Simulation summary

## clean Mo(110) surface, bis(tert-butylimido)bis(dimethylamido)molybdenum adsorbed on a full inhibitor layer of acetylacetone (enol) (bound by Hacac → C5H7O2* + ½ H2; 3.3 per nm²), 1.54 nm² cell
rev-vdW-DF2//r2SCAN+rVV10 results
remark: not checked against measurements
adsorption energy for molecular (undissociated) adsorption, negative if favorable: -0.64 eV